Calculated properties

Cs3ZnSn4 [Pmmn], 119Sn Mössbauer spectrum
functional: DFT (r2SCAN)
⟨δ⟩ relative to CaSnO3 or SnO2: 2.32 mm/s

monoclinic AgInSn [Cm], 119Sn Mössbauer parameters
functional: DFT (r2SCAN)
⟨δ⟩ relative to CaSnO3 or SnO2: 2.57 mm/s

PtAuSn6 [C2/m], 119Sn Mössbauer spectrum
functional: DFT (r2SCAN)
⟨δ⟩ relative to CaSnO3 or SnO2: 2.29 mm/s

tetragonal ordered Mg0.5Cd0.5SnP2 [I-4], 119Sn Mössbauer parameters
functional: r²SCAN+rVV10
⟨δ⟩ relative to CaSnO3 or SnO2: 1.58 mm/s

Ca3Cu8Sn4 [P63mc], 119Sn Mössbauer spectrum
functional: DFT (r2SCAN)
⟨δ⟩ relative to CaSnO3 or SnO2: 1.66 mm/s

monoclinic Y2CuAuSn2 [Pm], 119Sn Mössbauer parameters
functional: DFT (r2SCAN)
⟨δ⟩ relative to CaSnO3 or SnO2: 1.70 mm/s

monoclinic La2Fe3Sn5 [C2/m], 119Sn Mössbauer parameters
functional: DFT (r2SCAN)
⟨δ⟩ relative to CaSnO3 or SnO2: 1.92 mm/s

orthorhombic Ca3Cu4Sn4 [Immm], 119Sn Mössbauer parameters
functional: DFT (r2SCAN)
⟨δ⟩ relative to CaSnO3 or SnO2: 1.87 mm/s

Ca2NiSn6 [Amm2], 119Sn Mössbauer spectrum
functional: DFT (r2SCAN)
⟨δ⟩ relative to CaSnO3 or SnO2: 2.14 mm/s

monoclinic BaAu4Sn4 [C2/m], 119Sn Mössbauer parameters
functional: DFT (r2SCAN)
⟨δ⟩ relative to CaSnO3 or SnO2: 2.29 mm/s

tetragonal Mg4Sn5 [I4/mmm], 119Sn Mössbauer parameters
functional: DFT (r2SCAN)
⟨δ⟩ relative to CaSnO3 or SnO2: 2.61 mm/s

tetragonal In4Sn5Bi [P4/mmm], 119Sn Mössbauer parameters
functional: DFT (r2SCAN)
⟨δ⟩ relative to CaSnO3 or SnO2: 2.95 mm/s

hexagonal Ca2ZnSn3 [P63/mmc], 119Sn Mössbauer parameters
functional: DFT (r2SCAN)
⟨δ⟩ relative to CaSnO3 or SnO2: 1.99 mm/s

Sn3P4 [C2/m], 119Sn Mössbauer spectrum
functional: DFT (r2SCAN)
⟨δ⟩ relative to CaSnO3 or SnO2: 2.23 mm/s

orthorhombic Sr4AgSn3 [Pmm2], 119Sn Mössbauer parameters
functional: DFT (r2SCAN)
⟨δ⟩ relative to CaSnO3 or SnO2: 1.98 mm/s

Ca3YSn12 [P4/mmm], 119Sn Mössbauer spectrum
functional: DFT (r2SCAN)
⟨δ⟩ relative to CaSnO3 or SnO2: 2.55 mm/s